amorphous multicomponent oxide with In, Ga and Zn cations in a mole ratio of 4:1:1, O vacancy (charge +1) by HSE06 on r2SCAN geometries (remark: not checked against measurements; a learned potential made the glass; such forms are almost never the stable ones; most sites may ionize in a larger cell; some sites aren't minima in HSE06) → site-averaged root-mean-square width of the overall ESR hyperfine envelope from In, Ga and H nuclei (12 sites) 250.2 mT, total In, Ga and H hyperfine broadening of the ESR signal (1σ), lowest of 12 sites 48.9 mT, σ of the entire EPR pattern (In, Ga and H hfs), max of 12 sites 662.0 mT, standard deviation (1σ) across 12 sites of the overall rms ESR linewidth from In, Ga and H hyperfine coupling 168.1 mT